Computed values

| Compound | Space group | System | Method | Remark | Activation energy for migration within the ab plane [eV] | sum of defect formation energy and basal-plane migration barrier, stoichiometric crystal at 300 °C [eV] | Migration energy in the basal plane, referenced to the lowest-energy metastable state on the migration path [eV] | Migration barrier along c [eV] | Activation enthalpy for diffusion parallel to c, ΔH$_{f}$ + ΔH$_{m}$, at stoichiometry and 300 °C [eV] |
|---|---|---|---|---|---|---|---|---|---|
| tetragonal Al4 Ca1 | I4/mmm, no. 139 | Ca on Al's site paired with one Al vacancy | DFT-PBEsol | the same calculation in r2SCAN missed its lab check on diffusion in compounds | 1.40 | 3.47 | 1.05 | 2.26 | 4.32 |